Calculated properties

Compound  Symmetry  Theory  Remark  Result
CaSnSe2  P4/mmm  PET-MAD-S 1.6+D3(BJ) (machine-learned potential)  -  shear modulus (Hill average) 30.36 GPa; Young's modulus (Hill average) 76.90 GPa; elastic constant C11 93.86 GPa; elastic constant C12 50.17 GPa; elastic constant C13 19.92 GPa; elastic constant C33 125.9 GPa
YCuP  I4_1md  MACE-MPA-0 (machine-learned potential)  -  shear modulus (Hill average) 63.69 GPa; Young's modulus (Hill average) 159.4 GPa; elastic constant C11 175.9 GPa; elastic constant C12 59.13 GPa; elastic constant C13 69.47 GPa; elastic constant C33 221.8 GPa
ZnGa2Se4  Fd-3m  DFT (PBEsol)  -  shear modulus (Hill average) 27.14 GPa; Young's modulus (Hill average) 72.16 GPa; elastic constant C11 86.47 GPa; elastic constant C12 62.56 GPa; elastic constant C44 46.53 GPa; Poisson's ratio (Hill average) 0.330
Rb2BaCd2Se3S  Cm  PET-MAD-S 1.6 (machine-learned potential)  -  shear modulus (Hill average) 10.16 GPa; Young's modulus (Hill average) 25.47 GPa; highest zone-centre vibration of the computed cell 224.2 cm⁻¹; Poisson's ratio (Hill average) 0.254; longitudinal speed of sound in a polycrystal 2.653 km/s; transverse speed of sound in a polycrystal 1.524 km/s
HgZn2STeSe  Cm  Stillinger-Weber (force field)  -  shear modulus (Hill average) 26.45 GPa; Young's modulus (Hill average) 70.50 GPa; highest zone-centre vibration of the computed cell 415.5 cm⁻¹; energy of mixing from HgZn2SSe2 and HgZn2STe2 in the P3m1 structure 4.6 meV/atom; Poisson's ratio (Hill average) 0.333; longitudinal speed of sound in a polycrystal 4.102 km/s
Zr3Rh2PdAlIn2  Amm2  MACE-MPA-0 (machine-learned potential)  -  shear modulus (Hill average) 39.49 GPa; Young's modulus (Hill average) 105.8 GPa; Poisson's ratio (Hill average) 0.340; longitudinal speed of sound in a polycrystal 4.438 km/s; transverse speed of sound in a polycrystal 2.187 km/s; elastic Debye temperature 274.8 K
CuGaSeTe  I2_12_12_1  hybrid DFT (HSE06)  -  shear modulus (Hill average) 28.74 GPa; Young's modulus (Hill average) 73.88 GPa; Poisson's ratio (Hill average) 0.285; longitudinal speed of sound in a polycrystal 4.105 km/s; transverse speed of sound in a polycrystal 2.250 km/s; elastic Debye temperature 255.9 K
Li4SiGeS6  Cm  PET-MAD-S 1.6 (machine-learned potential)  -  shear modulus (Hill average) 16.50 GPa; Young's modulus (Hill average) 43.43 GPa; highest zone-centre vibration of the computed cell 583.8 cm⁻¹; Poisson's ratio (Hill average) 0.316; longitudinal speed of sound in a polycrystal 5.225 km/s; transverse speed of sound in a polycrystal 2.709 km/s
Ta2TiO6  P4_2/mnm  MACE-MPA-0 (machine-learned potential)  -  shear modulus (Hill average) 76.79 GPa; Young's modulus (Hill average) 204.1 GPa; elastic constant C11 266.1 GPa; elastic constant C12 195.1 GPa; elastic constant C13 146.5 GPa; elastic constant C33 285.9 GPa
Sn3Ge3S4Te2  Cm  PET-OMat-S (machine-learned potential)  -  shear modulus (Hill average) 15.29 GPa; Young's modulus (Hill average) 37.88 GPa; highest zone-centre vibration of the computed cell 278.2 cm⁻¹; Poisson's ratio (Hill average) 0.239; longitudinal speed of sound in a polycrystal 2.975 km/s; transverse speed of sound in a polycrystal 1.742 km/s
YNi2Ge  P63/mmc  MACE-MPA-0 (machine-learned potential)  -  shear modulus (Hill average) 59.16 GPa; Young's modulus (Hill average) 148.2 GPa; elastic constant C11 216.3 GPa; elastic constant C12 82.72 GPa; elastic constant C13 46.87 GPa; elastic constant C33 142.0 GPa
Rb3TcO4  I-42m  MACE-MPA-0 (machine-learned potential)  -  shear modulus (Hill average) 8.46 GPa; Young's modulus (Hill average) 23.01 GPa; elastic constant C11 61.30 GPa; elastic constant C12 19.10 GPa; elastic constant C13 21.29 GPa; elastic constant C33 25.47 GPa
CaAg2SiSe4  I222  DFT (PBEsol)  -  shear modulus (Hill average) 11.12 GPa; Young's modulus (Hill average) 30.80 GPa; Poisson's ratio (Hill average) 0.384; longitudinal speed of sound in a polycrystal 3.332 km/s; transverse speed of sound in a polycrystal 1.445 km/s; elastic Debye temperature 170.0 K
AuInTe2  Pccm  PBEsol+D4  doubtful: it relaxed to a cell whose proportions differ from the given one's by over 8%  shear modulus (Hill average) 13.28 GPa; Young's modulus (Hill average) 34.16 GPa; Poisson's ratio (Hill average) 0.286
RbCrSe2  P-3m1  SevenNet-0 (machine-learned potential)  -  shear modulus (Hill average) 22.99 GPa; Young's modulus (Hill average) 58.51 GPa; elastic constant C11 78.81 GPa; elastic constant C12 32.13 GPa; elastic constant C13 20.24 GPa; elastic constant C33 83.05 GPa
SnHgSe2  R3m  SevenNet-l3i5+D3(BJ) (machine-learned potential)  -  shear modulus (Hill average) 4.91 GPa; Young's modulus (Hill average) 13.87 GPa; elastic constant C11 35.78 GPa; elastic constant C12 21.36 GPa; elastic constant C13 19.36 GPa; elastic constant C33 45.96 GPa
Sc5S2  C2/c  SevenNet-0 (machine-learned potential)  -  shear modulus (Hill average) 35.50 GPa; Young's modulus (Hill average) 92.89 GPa; Poisson's ratio (Hill average) 0.308; longitudinal speed of sound in a polycrystal 6.045 km/s; transverse speed of sound in a polycrystal 3.181 km/s; elastic Debye temperature 393.2 K
VMoC  P3m1  SevenNet-l3i5 (machine-learned potential)  -  shear modulus (Hill average) 72.37 GPa; Young's modulus (Hill average) 194.0 GPa; elastic constant C11 301.1 GPa; elastic constant C12 122.4 GPa; elastic constant C13 169.4 GPa; elastic constant C33 307.1 GPa
BaSr3In2Ga2O10  P1  MACE-MPA-0 (machine-learned potential)  -  shear modulus (Hill average) 45.88 GPa; Young's modulus (Hill average) 118.4 GPa; highest zone-centre vibration of the computed cell 652.7 cm⁻¹; energy of mixing from Ba2InGaO5 and Sr2InGaO5 in the Ima2 structure 2.000 meV/atom; Poisson's ratio (Hill average) 0.290; longitudinal speed of sound in a polycrystal 5.295 km/s
Ca2WO5  C2  DFT (PBEsol)  -  shear modulus (Hill average) 30.95 GPa; Young's modulus (Hill average) 83.21 GPa; Poisson's ratio (Hill average) 0.344; longitudinal speed of sound in a polycrystal 5.210 km/s; transverse speed of sound in a polycrystal 2.539 km/s; elastic Debye temperature 345.3 K
SnSi4Ge4C  Cm  DFT (r2SCAN)  -  shear modulus (Hill average) 61.12 GPa; Young's modulus (Hill average) 148.7 GPa; Poisson's ratio (Hill average) 0.216; Vickers hardness (empirical estimate) 9.229 GPa; longitudinal speed of sound in a polycrystal 6.162 km/s; transverse speed of sound in a polycrystal 3.708 km/s
CuAg3Cd2Ge2Se4Te4  P1  PET-MAD-S 1.6+D3(BJ) (machine-learned potential)  -  shear modulus (Hill average) 14.23 GPa; Young's modulus (Hill average) 38.78 GPa; highest zone-centre vibration of the computed cell 255.9 cm⁻¹; energy of mixing from Ag2CdGeSe2Te2 and Cu2CdGeSe2Te2 in the C2 structure 3.023 meV/atom; Poisson's ratio (Hill average) 0.362; longitudinal speed of sound in a polycrystal 3.332 km/s
Hf4PdPtNi2Si4  Pm  MACE-MPA-0 (machine-learned potential)  -  shear modulus (Hill average) 60.52 GPa; Young's modulus (Hill average) 161.2 GPa; highest zone-centre vibration of the computed cell 312.3 cm⁻¹; energy of mixing from Hf2PtNiSi2 and Hf2PdNiSi2 in the R3m structure 1.162 meV/atom; Poisson's ratio (Hill average) 0.332; longitudinal speed of sound in a polycrystal 4.923 km/s
MoSiGe  P3_212  optB86b-vdW  -  shear modulus (Hill average) 125.9 GPa; Young's modulus (Hill average) 308.4 GPa; highest zone-centre vibration of the computed cell 348.8 cm⁻¹; median energy of the optical transitions 2.264 eV; energy of mixing from MoSi2 and MoGe2 in the P6222 structure 36.00 meV/atom; Poisson's ratio (Hill average) 0.224
BaSrTiSnO6  F-43m  rigid-ion Morse (force field)  -  shear modulus (Hill average) 90.58 GPa; Young's modulus (Hill average) 228.6 GPa; highest zone-centre vibration of the computed cell 832.7 cm⁻¹; Poisson's ratio (Hill average) 0.262; longitudinal speed of sound in a polycrystal 6.734 km/s; transverse speed of sound in a polycrystal 3.825 km/s
WRu5  P-62m  MACE-MPA-0 (machine-learned potential)  -  shear modulus (Hill average) 174.6 GPa; Young's modulus (Hill average) 452.0 GPa; elastic constant C11 612.8 GPa; elastic constant C12 241.5 GPa; elastic constant C13 230.9 GPa; elastic constant C33 662.3 GPa
BaYCo4P4  P4/mmm  PET-OMat-S (machine-learned potential)  -  shear modulus (Hill average) 57.70 GPa; Young's modulus (Hill average) 144.6 GPa; elastic constant C11 198.9 GPa; elastic constant C12 33.83 GPa; elastic constant C13 69.26 GPa; elastic constant C33 139.7 GPa
Pd3Se2  R32  PET-OMat-S (machine-learned potential)  -  shear modulus (Hill average) 27.06 GPa; Young's modulus (Hill average) 73.80 GPa; elastic constant C11 136.7 GPa; elastic constant C12 89.84 GPa; elastic constant C13 58.09 GPa; elastic constant C33 131.7 GPa
Co4PdNi3  C2/m  PET-OMat-S (machine-learned potential)  -  shear modulus (Hill average) 88.87 GPa; Young's modulus (Hill average) 229.4 GPa; Poisson's ratio (Hill average) 0.291; longitudinal speed of sound in a polycrystal 5.666 km/s; transverse speed of sound in a polycrystal 3.078 km/s; elastic Debye temperature 453.4 K
Co2PtRh12  I4/m  PET-OMat-S (machine-learned potential)  -  shear modulus (Hill average) 128.7 GPa; Young's modulus (Hill average) 323.7 GPa; elastic constant C11 369.2 GPa; elastic constant C12 137.5 GPa; elastic constant C13 160.9 GPa; elastic constant C33 343.8 GPa
ordered Sn0.6Ge0.4  Imma  GFN1-xTB (tight binding)  -  shear modulus (Hill average) 17.81 GPa; Young's modulus (Hill average) 48.89 GPa; highest zone-centre vibration of the computed cell 220.4 cm⁻¹; Poisson's ratio (Hill average) 0.372; Vickers hardness (empirical estimate) 2.690 GPa; longitudinal speed of sound in a polycrystal 3.935 km/s
Ta5TiWCo5  Cm  EAM (force field)  not the ground state  shear modulus (Hill average) 34.86 GPa; Young's modulus (Hill average) 97.28 GPa; highest zone-centre vibration of the computed cell 254.1 cm⁻¹; energy of mixing from Ti6WCo5 and Ta6WCo5 in the Immm structure 4.746 meV/atom; Poisson's ratio (Hill average) 0.396; longitudinal speed of sound in a polycrystal 3.882 km/s